Relaxed structures from a DFT study of these cases:
- a P vacancy with added H near the interface of Al2O3 on In-terminated InP(001)
- a P vacancy near the interface of Al2O3 on In-terminated InP(001)

They can include metastable forms and reference structures, such as a clean host or a free molecule. Learned potentials proposed many of the starting structures, and made any amorphous part.

A periodic cell (Al58H3In56O98P47), relaxed in r2SCAN:
262
Lattice="11.8136 0 0 0 11.8136 0 0.3338 0.4991 31.6408" pbc="T T T"
In 6.45 5.715 0.008
In 0.509 0.135 0.079
In 8.981 3.052 0.149
O 7.882 10.851 0.119
In 2.761 3.306 0.233
In 11.503 6.292 0.169
In 6.053 0.042 0.431
In 8.915 9.226 0.911
In 2.925 9.08 0.996
P 4.507 4.762 1.543
P 7.396 1.785 1.695
P 10.272 4.65 1.693
P 1.531 1.719 1.823
P 1.341 7.41 1.842
P 7.296 7.491 1.76
P 10.634 10.784 1.852
P 4.53 10.641 2.034
In 5.876 3.279 3.14
In 8.948 0.309 3.192
In 11.8 3.2 3.184
In 3.039 6.068 3.215
In 8.824 6.093 3.249
In 11.839 9.112 3.311
In 2.953 0.327 3.389
In 5.952 8.989 3.364
P 4.517 1.784 4.736
P 10.343 1.781 4.739
P 1.516 4.623 4.683
P 7.354 4.646 4.734
P 10.333 7.586 4.704
P 7.481 10.574 4.667
P 4.391 7.582 4.77
P 1.524 10.56 4.791
In 5.976 0.223 6.159
In 11.811 0.256 6.188
In 2.974 3.186 6.213
In 8.856 3.207 6.222
In 5.905 6.123 6.225
In 11.85 6.125 6.162
In 8.894 9.09 6.194
In 2.968 9.086 6.268
P 1.495 1.706 7.676
P 7.409 1.698 7.681
P 4.428 4.657 7.699
P 10.355 4.684 7.671
P 1.471 7.596 7.691
P 7.383 7.634 7.66
P 4.482 10.579 7.66
P 10.348 10.581 7.665
In 2.978 0.214 9.136
In 5.921 3.173 9.146
In 11.83 3.195 9.148
In 8.858 6.16 9.136
In 11.805 9.098 9.142
In 8.881 0.228 9.166
In 2.943 6.119 9.172
In 5.912 9.091 9.166
P 4.472 1.67 10.609
P 10.362 1.713 10.624
P 7.373 4.684 10.609
P 4.431 7.593 10.628
P 10.307 7.649 10.614
P 1.476 10.569 10.606
P 7.384 10.573 10.633
P 1.47 4.66 10.656
In 5.95 0.241 12.142
In 11.835 0.234 12.116
In 2.987 3.129 12.057
In 8.878 3.222 12.061
In 5.886 6.12 12.141
In 11.767 6.174 12.089
In 2.908 9.044 12.07
In 8.824 9.095 12.124
P 4.395 10.528 13.499
P 1.505 1.726 13.579
P 7.438 1.777 13.574
P 4.407 4.592 13.588
P 10.314 4.683 13.566
P 1.415 7.637 13.591
P 7.395 7.572 13.608
P 10.308 10.595 13.559
In 2.469 5.678 14.911
In 0.276 3.514 15.016
In 5.809 9.028 14.974
In 2.946 11.982 14.987
In 9.022 0.411 15.05
In 5.932 3.187 15.086
In 8.917 6.139 15.137
In 11.626 9.013 15.066
P 4.351 7.321 16.342
P 7.315 10.718 16.293
P 1.33 10.613 16.414
P 4.619 1.447 16.493
P 10.573 1.854 16.6
P 7.419 4.602 16.641
P 10.467 7.433 16.696
In 2.86 8.938 17.503
In 8.782 9.064 17.477
In 3.127 3.039 17.683
In 6.225 6.478 17.904
In 0.32 0.419 18.148
In 8.912 3.063 18.142
In 1.927 5.48 18.29
In 6.32 12.052 18.256
O 1.462 7.5 18.361
O 7.136 8.203 18.554
O 1.667 1.907 18.867
O 7.846 1.413 19.115
O 2.973 10.014 19.186
O 4.517 3.245 19.253
O 8.615 10.234 19.311
H 3.118 0.898 19.366
H 9.571 4.063 19.384
O 3.477 5.925 19.746
Al 0.847 8.199 19.826
O 3.941 0.704 19.863
O 0.828 4.549 19.924
Al 7.133 9.354 19.909
O 5.76 10.517 19.857
O 6.13 5.83 19.97
O 11.23 9.194 19.971
Al 4.741 4.753 20.063
O 11.557 11.692 20.084
Al 1.18 2.851 20.291
Al 10.072 10.628 20.289
Al 4.003 10.752 20.32
Al 7.965 1.379 20.934
Al 4.385 2.234 20.869
O 11.774 7.012 20.857
O 11.433 2.429 20.992
O 2.219 8.25 21.015
O 6.242 2.098 21.133
Al 3.126 6.794 21.217
O 9.541 0.453 21.301
O 2.634 2.906 21.312
Al 0.452 5.458 21.378
O 7.124 8.277 21.373
Al 6.237 6.713 21.542
Al 10.837 8.382 21.621
O 8.519 3.027 21.698
O 4.807 3.984 21.659
O 9.486 9.64 21.68
Al 11.384 0.739 21.752
O 3.189 10.574 21.969
Al 10.255 3.219 22.114
Al 6.731 3.63 22.149
O 2.127 5.615 22.138
O 7.329 11.906 22.137
O 4.579 6.907 22.158
O 10.886 4.876 22.344
O 4.299 1.072 22.38
O 1.245 0.871 22.529
Al 2.111 9.219 22.53
O 6.935 5.422 22.556
Al 3.044 4.063 22.657
O 9.751 7.399 22.659
Al 8.372 8.611 22.722
O 0.298 9.093 22.682
Al 5.977 0.998 22.833
Al 8.961 11.478 22.991
Al 2.841 12.047 23.023
O 10.842 11.475 23.207
O 10.971 2.317 23.456
O 6.495 2.63 23.582
Al 10.204 5.997 23.612
O 2.825 8.075 23.732
O 1.577 3.715 23.784
Al 1.014 2.012 23.946
O 4.123 4.741 23.909
O 8.498 9.99 23.916
Al 3.773 6.551 24.029
O 7.53 7.712 24.039
Al 11.777 10.26 24.002
O 8.815 1.097 24.141
O 1.8 10.359 24.2
Al 7.198 6.009 24.257
O 8.902 5.189 24.448
O 2.767 1.221 24.536
O 6.153 0.391 24.596
O 11.667 6.349 24.569
Al 7.32 1.702 24.812
Al 1.125 5.094 24.886
O 5.267 6.837 24.898
Al 10.263 1.634 25.094
Al 2.377 8.97 25.204
Al 8.127 8.954 25.328
O 12.044 1.387 25.403
Al 5.019 4.535 25.413
O 6.753 4.754 25.426
O 2.559 5.957 25.393
O 10.971 9.576 25.407
O 6.329 9.559 25.614
O 9.403 7.599 25.764
Al 8.486 4.122 25.904
Al 11.324 7.769 25.859
O 10.182 3.316 25.977
Al 3.662 1.385 26.065
O 4.589 2.946 26.141
Al 5.379 8.161 26.082
Al 6.06 11.234 26.079
O 7.795 2.492 26.253
O 1.216 8.316 26.339
O 3.695 8.756 26.329
O 9.702 0.468 26.496
O 1.009 4.274 26.466
O 4.541 11.806 26.745
O 8.563 9.73 26.921
Al 10.241 10.524 26.892
Al 0.73 0.968 27.002
O 4.473 5.309 27.016
Al 2.593 5.08 27.157
O 11.076 6.539 27.188
Al 9.308 6.648 27.245
O 12.045 11.166 27.241
O 2.368 1.438 27.312
Al 11.379 3.588 27.256
O 6.562 7.444 27.251
O 8.637 5.045 27.442
O 6.911 12.088 27.421
Al 8.403 1.286 27.604
Al 2.571 8.091 27.719
Al 4.792 3.63 27.907
O 11.518 1.99 28.047
O 1.905 6.432 28.102
Al 5.544 6.316 28.264
Al 7.647 8.858 28.274
O 3.052 3.789 28.382
O 10.793 9.424 28.424
O 4.146 7.552 28.494
Al 5.364 12.157 28.543
O 4.866 2.062 28.637
O 6.149 4.615 28.636
Al 12.066 6.139 28.558
O 6.072 9.679 28.625
O 8.832 7.472 28.673
O 8.563 2.68 28.765
O 11.651 4.435 28.829
O 1.985 9.516 28.837
Al 0.393 10.362 28.777
Al 7.877 4.257 28.913
Al 3.046 1.913 28.951
O 9.201 12.123 29.046
O 3.665 11.935 29.338
Al 10.65 1.224 29.426
Al 5.149 8.547 29.561
Al 10.003 8.4 29.689
O 11.464 7.119 29.808
O 8.462 9.543 29.78
O 6.086 7.079 29.926
O 11.785 11.71 29.898
Al 3.002 10.49 29.966
Al 8.032 11.213 30.007
O 6.429 12.021 30.022
O 1.722 2.153 30.148
Al 0.556 3.498 30.186
O 8.114 4.843 30.613
O 10.901 2.487 30.73
O 4.145 9.354 30.707
H 4.276 2.974 30.885
O 1.276 4.747 31.198
O 10.366 8.441 31.441
O 2.09 10.822 31.422

A periodic cell (Al58H3In56O98P47), relaxed in r2SCAN:
262
Lattice="11.8136 0 0 0 11.8136 0 0.3338 0.4991 31.6408" pbc="T T T"
In 6.449 5.711 0.002
In 0.517 0.122 0.081
O 7.893 10.847 0.126
In 8.984 3.048 0.152
In 2.764 3.304 0.244
In 11.509 6.282 0.173
In 6.058 0.032 0.431
In 8.919 9.215 0.917
In 2.927 9.065 0.987
P 4.501 4.768 1.54
P 7.389 1.786 1.69
P 10.266 4.649 1.693
P 1.522 1.717 1.823
P 1.336 7.409 1.843
P 7.285 7.49 1.754
P 10.632 10.784 1.851
P 4.521 10.639 2.023
In 5.865 3.278 3.135
In 8.937 0.307 3.188
In 11.787 3.196 3.186
In 3.028 6.066 3.22
In 8.811 6.093 3.246
In 11.832 9.111 3.311
In 2.943 0.323 3.386
In 5.939 8.99 3.362
P 4.499 1.789 4.729
P 10.321 1.784 4.737
P 1.495 4.627 4.682
P 7.336 4.649 4.727
P 10.316 7.591 4.698
P 7.461 10.581 4.663
P 4.373 7.589 4.769
P 1.508 10.565 4.788
In 5.952 0.23 6.158
In 11.788 0.258 6.184
In 2.951 3.187 6.209
In 8.831 3.21 6.222
In 5.885 6.126 6.22
In 11.824 6.129 6.162
In 8.874 9.094 6.188
In 2.947 9.092 6.268
P 7.356 7.644 7.649
P 1.463 1.715 7.668
P 7.375 1.71 7.682
P 4.403 4.663 7.69
P 10.32 4.695 7.669
P 1.44 7.608 7.686
P 4.45 10.596 7.659
P 10.32 10.59 7.659
In 2.937 0.228 9.138
In 11.792 3.2 9.14
In 8.819 6.17 9.136
In 11.772 9.108 9.143
In 8.846 0.234 9.161
In 5.884 3.183 9.154
In 2.919 6.131 9.158
In 5.886 9.104 9.153
P 4.427 1.68 10.613
P 10.317 1.726 10.616
P 1.439 4.673 10.63
P 7.316 4.715 10.613
P 4.399 7.615 10.61
P 10.26 7.668 10.611
P 1.436 10.583 10.611
P 7.348 10.581 10.627
In 8.814 3.23 12.043
In 5.905 0.238 12.139
In 11.767 0.231 12.117
In 2.951 3.161 12.052
In 11.749 6.196 12.054
In 2.889 9.062 12.063
In 8.778 9.11 12.136
In 5.833 6.163 12.157
P 1.45 1.743 13.549
P 7.369 1.793 13.55
P 10.274 4.712 13.51
P 4.379 10.512 13.522
P 4.316 4.665 13.597
P 7.34 7.609 13.645
P 1.389 7.656 13.569
P 10.218 10.633 13.583
In 2.256 5.601 14.892
In 2.923 12.024 14.943
In 5.87 3.241 15.033
In 11.808 3.318 15.009
In 11.566 9.009 15.007
In 8.933 0.478 15.105
In 8.897 6.146 15.11
In 5.809 9.081 15.086
P 4.582 1.492 16.411
P 1.321 10.592 16.35
P 7.224 10.814 16.427
P 4.389 7.308 16.484
P 10.614 1.671 16.643
P 7.461 4.543 16.584
P 10.449 7.459 16.673
In 2.849 8.977 17.481
In 8.816 9.162 17.472
In 3.083 2.922 17.745
In 6.409 6.434 17.855
In 1.6 5.369 18.039
In 8.97 2.943 18.084
In 6.093 0.354 18.412
O 1.526 7.463 18.376
O 7.304 8.119 18.556
In 1.08 11.679 18.626
O 1.62 1.865 18.884
H 3.787 6.626 19.012
O 7.8 1.406 19.138
O 2.74 10.317 19.147
O 4.545 3.288 19.212
H 9.502 4.021 19.334
O 8.624 10.226 19.364
O 3.502 6.013 19.72
O 4.399 0.679 19.772
Al 0.838 8.15 19.807
O 5.637 10.189 19.827
O 0.808 4.527 19.894
O 11.235 9.162 19.923
Al 7.148 9.281 19.888
O 6.134 5.864 19.955
Al 4.805 4.744 20.058
Al 1.167 2.82 20.282
Al 10.09 10.637 20.318
Al 4.02 10.828 20.275
O 11.659 11.604 20.281
Al 4.43 2.188 20.787
Al 7.984 1.404 20.937
O 11.812 7 20.877
O 11.439 2.42 21.021
O 2.262 8.308 20.953
O 6.283 2.183 21.172
O 9.56 0.457 21.314
O 2.651 2.885 21.264
Al 3.121 6.856 21.303
Al 0.465 5.427 21.358
O 7.194 8.242 21.38
Al 6.276 6.715 21.544
O 4.781 4.024 21.644
Al 10.861 8.38 21.617
O 8.554 3.04 21.738
O 9.544 9.643 21.707
Al 11.395 0.751 21.835
O 3.181 10.633 21.927
Al 10.281 3.221 22.135
O 2.161 5.586 22.066
O 4.615 6.905 22.147
O 7.326 11.939 22.135
Al 6.789 3.645 22.186
O 4.303 1.127 22.375
O 10.914 4.875 22.355
Al 2.124 9.273 22.503
O 1.262 0.891 22.575
Al 3.095 4.035 22.618
O 6.954 5.429 22.569
O 9.788 7.397 22.663
Al 8.409 8.612 22.727
O 0.321 9.114 22.653
Al 5.981 1.043 22.836
Al 8.959 11.498 23.006
Al 2.868 12.087 23.017
O 10.84 11.495 23.276
O 10.994 2.31 23.473
O 6.493 2.663 23.623
Al 10.223 5.996 23.62
O 2.833 8.049 23.663
O 1.613 3.725 23.765
O 4.141 4.731 23.916
O 8.503 10.002 23.916
Al 1.046 2.028 23.978
O 7.571 7.719 24.047
Al 11.789 10.253 24.003
Al 3.808 6.539 24.06
O 8.813 1.116 24.152
O 1.82 10.335 24.183
Al 7.199 6.029 24.278
O 8.916 5.195 24.454
O 6.149 0.407 24.6
O 2.794 1.212 24.558
O 11.691 6.345 24.57
Al 7.321 1.712 24.836
Al 1.154 5.096 24.879
O 5.315 6.864 24.875
Al 10.282 1.626 25.101
Al 2.389 8.933 25.164
Al 8.151 8.959 25.33
O 12.069 1.414 25.43
Al 5.052 4.458 25.398
O 6.772 4.755 25.433
O 2.578 5.979 25.383
O 10.989 9.565 25.406
O 6.354 9.565 25.615
O 9.427 7.598 25.772
Al 8.509 4.125 25.908
Al 11.34 7.761 25.862
O 10.202 3.317 25.979
Al 3.681 1.353 26.087
Al 5.406 8.169 26.081
Al 6.079 11.235 26.078
O 4.625 2.9 26.151
O 7.811 2.5 26.271
O 1.236 8.305 26.319
O 3.71 8.742 26.285
O 9.72 0.466 26.496
O 1.045 4.269 26.455
O 4.558 11.778 26.764
O 8.585 9.73 26.923
Al 10.261 10.521 26.894
Al 0.749 0.966 27.021
O 4.496 5.282 26.983
Al 11.409 3.585 27.25
Al 2.62 5.075 27.158
O 11.099 6.532 27.192
O 6.593 7.437 27.237
O 12.06 11.161 27.238
O 2.39 1.425 27.332
Al 9.33 6.644 27.252
O 8.658 5.044 27.448
O 6.929 12.091 27.417
Al 8.422 1.285 27.61
Al 2.587 8.09 27.693
Al 4.815 3.615 27.909
O 11.533 1.991 28.054
O 1.928 6.431 28.094
Al 5.57 6.305 28.238
Al 7.669 8.857 28.274
O 3.078 3.786 28.382
O 4.173 7.549 28.448
O 10.812 9.419 28.424
Al 5.383 12.143 28.549
O 4.886 2.051 28.647
O 6.168 4.606 28.622
Al 12.091 6.138 28.563
O 6.087 9.668 28.617
O 8.85 7.47 28.677
O 8.588 2.675 28.777
O 11.681 4.432 28.821
O 2.005 9.513 28.816
Al 0.411 10.36 28.776
Al 7.897 4.252 28.914
Al 3.068 1.906 28.969
O 9.217 12.118 29.046
Al 10.659 1.228 29.431
O 3.686 11.928 29.354
Al 5.16 8.532 29.545
Al 10.021 8.398 29.693
O 11.485 7.119 29.81
O 8.479 9.542 29.781
O 6.091 7.063 29.909
O 11.798 11.712 29.892
Al 3.015 10.477 29.96
Al 8.053 11.21 30.015
O 6.448 12.008 30.021
O 1.735 2.151 30.152
Al 0.567 3.495 30.189
O 8.12 4.841 30.612
O 10.911 2.489 30.733
O 4.149 9.328 30.694
H 4.273 2.967 30.889
O 1.283 4.748 31.197
O 10.372 8.431 31.445
O 2.089 10.802 31.408

A periodic cell (Al58H3In56O98P47, charge +2), relaxed in HSE06:
262
Lattice="11.8136 0 0 0 11.8136 0 0.3338 0.4991 31.6408" pbc="T T T"
In 6.406 5.746 0.003
In 0.514 0.134 0.082
O 7.885 10.832 0.127
In 8.957 3.089 0.167
In 11.478 6.33 0.177
In 2.736 3.343 0.251
In 6.074 0.019 0.468
In 8.918 9.229 0.941
In 2.92 9.077 0.957
P 4.516 4.748 1.569
P 7.418 1.77 1.717
P 10.286 4.656 1.703
P 1.542 1.709 1.823
P 1.355 7.411 1.847
P 7.308 7.477 1.778
P 10.648 10.772 1.876
P 4.533 10.606 2.035
In 8.967 0.296 3.216
In 11.808 3.183 3.184
In 5.894 3.257 3.151
In 3.05 6.061 3.225
In 8.836 6.077 3.259
In 0.044 9.096 3.325
In 2.969 0.308 3.381
In 5.96 8.968 3.372
P 4.538 1.748 4.741
P 1.536 4.595 4.689
P 7.382 4.616 4.746
P 10.357 7.559 4.718
P 7.499 10.543 4.684
P 10.374 1.754 4.761
P 4.421 7.554 4.794
P 1.554 10.538 4.798
In 5.997 0.19 6.163
In 11.843 0.217 6.194
In 2.995 3.148 6.204
In 8.877 3.175 6.228
In 5.943 6.092 6.23
In 11.872 6.089 6.159
In 8.918 9.056 6.199
In 3 9.066 6.269
P 1.536 1.656 7.691
P 7.437 1.656 7.698
P 4.468 4.607 7.694
P 10.389 4.638 7.685
P 1.512 7.554 7.687
P 7.434 7.584 7.69
P 4.52 10.542 7.688
P 10.392 10.526 7.683
In 5.943 3.126 9.145
In 11.858 3.134 9.132
In 2.995 6.078 9.138
In 11.848 9.029 9.142
In 3.023 0.179 9.154
In 8.918 0.176 9.152
In 8.916 6.111 9.156
In 5.956 9.042 9.167
P 10.412 1.646 10.635
P 1.523 4.608 10.628
P 7.41 4.624 10.623
P 4.486 7.513 10.634
P 1.552 10.472 10.621
P 7.44 10.516 10.639
P 4.482 1.664 10.66
P 10.41 7.551 10.665
In 8.903 3.147 12.036
In 5.995 0.203 12.099
In 2.993 3.153 12.087
In 5.936 6.056 12.147
In 11.904 6.071 12.123
In 2.969 8.93 12.081
In 8.902 9.026 12.089
In 11.893 11.942 12.068
P 4.472 10.448 13.457
P 10.396 10.497 13.549
P 1.542 1.666 13.587
P 7.478 1.707 13.579
P 10.369 4.614 13.58
P 7.477 7.501 13.586
P 4.426 4.566 13.683
P 1.533 7.501 13.701
In 11.501 2.804 14.877
In 6 9.066 14.914
In 3.022 11.893 14.918
In 9.047 0.28 15.007
In 5.995 3.146 15.093
In 8.962 6.085 15.142
In 11.669 8.894 15.072
In 3.013 6.031 15.217
P 4.911 1.133 16.333
P 7.569 10.518 16.309
P 1.375 10.573 16.354
P 4.665 7.549 16.503
P 7.483 4.541 16.633
P 10.579 7.279 16.698
P 10.535 1.501 16.759
In 2.925 8.978 17.496
In 9.023 8.957 17.63
In 1.862 5.533 18.031
In 6.428 6.404 17.961
In 3.486 1.894 18.089
H 0.718 2.032 18.068
In 8.948 2.968 18.104
In 6.624 11.822 18.235
O 1.528 7.6 18.308
O 7.338 8.111 18.629
O 1.419 1.988 18.75
In 0.827 11.145 18.755
O 2.781 10.285 19.146
O 7.823 1.413 19.163
O 4.403 3.3 19.202
H 9.597 4.005 19.318
O 11.377 9.465 19.413
O 8.552 10.314 19.355
O 3.352 5.934 19.625
Al 0.76 8.218 19.71
O 3.971 0.821 19.832
O 0.744 4.634 19.774
O 5.686 10.413 19.755
Al 7.119 9.309 19.911
Al 4.61 4.786 20.013
O 6.038 5.826 19.962
Al 1.061 2.957 20.266
Al 3.975 10.93 20.279
Al 10.031 10.718 20.355
O 11.591 11.69 20.404
O 11.614 7.125 20.743
Al 4.328 2.261 20.899
O 2.129 8.294 20.925
Al 7.891 1.436 20.977
O 11.359 2.492 20.984
Al 3.025 6.809 21.109
O 6.189 2.2 21.159
O 2.518 2.939 21.244
Al 0.34 5.526 21.251
O 9.463 0.449 21.361
O 7.077 8.267 21.382
Al 6.145 6.717 21.531
O 9.582 9.446 21.51
O 4.66 4.03 21.619
O 8.472 3.074 21.714
Al 10.846 8.293 21.833
Al 11.326 0.857 21.945
O 3.157 10.632 21.908
O 1.995 5.655 22.022
Al 10.2 3.281 22.111
O 4.472 6.922 22.062
Al 6.687 3.675 22.172
O 7.246 11.988 22.179
O 10.838 4.939 22.308
O 4.232 1.118 22.409
Al 2.117 9.259 22.469
O 1.214 0.919 22.619
Al 2.962 4.127 22.595
O 6.849 5.457 22.56
Al 8.347 8.589 22.692
O 0.305 9.148 22.669
O 9.728 7.378 22.779
Al 5.901 1.066 22.896
Al 8.871 11.601 23.077
Al 2.793 12.051 23.075
O 10.759 11.5 23.286
O 10.921 2.297 23.404
O 6.421 2.692 23.612
Al 10.171 5.971 23.698
O 2.799 8.115 23.671
O 1.548 3.766 23.77
O 8.489 10.001 23.806
O 4.057 4.79 23.872
Al 1.061 2.058 24.014
Al 3.741 6.594 24.016
O 7.515 7.745 24.036
Al 11.776 10.319 24.019
O 8.745 1.193 24.187
O 1.813 10.412 24.151
Al 7.112 6.058 24.274
O 8.828 5.187 24.448
O 6.107 0.45 24.638
O 2.746 1.242 24.587
O 11.652 6.361 24.579
O 5.26 6.901 24.828
Al 7.241 1.782 24.868
Al 1.125 5.137 24.893
Al 10.226 1.693 25.129
Al 2.373 9 25.16
Al 8.13 8.989 25.293
O 12.012 1.486 25.429
Al 4.958 4.533 25.383
O 6.689 4.785 25.422
O 2.542 6.025 25.37
O 10.965 9.607 25.396
O 6.336 9.609 25.587
O 9.404 7.62 25.741
Al 8.438 4.17 25.93
Al 11.315 7.809 25.869
O 10.16 3.38 25.971
Al 3.647 1.401 26.117
O 4.563 2.963 26.134
Al 5.381 8.206 26.053
Al 6.047 11.263 26.12
O 7.763 2.552 26.291
O 1.213 8.365 26.296
O 3.693 8.796 26.269
O 9.681 0.517 26.499
O 1.006 4.318 26.461
O 4.53 11.828 26.782
O 8.567 9.771 26.873
Al 10.234 10.572 26.895
Al 0.704 1.03 27.025
O 4.445 5.339 26.977
Al 2.58 5.124 27.172
O 11.067 6.588 27.194
Al 9.297 6.691 27.241
O 6.56 7.471 27.204
O 12.022 11.221 27.223
O 2.346 1.469 27.342
Al 11.365 3.644 27.259
O 8.613 5.098 27.449
O 6.902 12.137 27.437
Al 8.39 1.336 27.633
Al 2.569 8.144 27.683
Al 4.775 3.672 27.896
O 11.485 2.048 28.05
O 1.893 6.493 28.082
Al 5.54 6.355 28.228
Al 7.653 8.911 28.246
O 3.042 3.835 28.376
O 4.15 7.6 28.43
O 10.793 9.472 28.408
O 4.851 2.109 28.632
O 6.129 4.66 28.607
Al 12.061 6.191 28.565
O 6.072 9.704 28.585
Al 5.36 12.21 28.577
O 8.824 7.527 28.655
O 8.546 2.732 28.773
O 11.659 4.486 28.826
O 1.986 9.577 28.791
Al 0.39 10.416 28.761
Al 7.851 4.299 28.926
Al 3.035 1.964 28.978
O 9.194 12.181 29.06
Al 10.643 1.278 29.442
O 3.668 11.989 29.367
Al 5.144 8.577 29.522
Al 9.996 8.449 29.679
O 8.464 9.596 29.735
O 11.466 7.169 29.815
O 6.056 7.102 29.907
Al 3 10.526 29.946
O 11.781 11.758 29.888
Al 8.035 11.25 30.015
O 6.43 12.051 30.047
O 1.691 2.187 30.147
Al 0.538 3.538 30.198
O 8.07 4.863 30.633
O 10.873 2.544 30.733
O 4.134 9.373 30.667
H 4.212 3.06 30.83
O 1.264 4.775 31.214
O 10.336 8.464 31.431
O 2.079 10.823 31.402
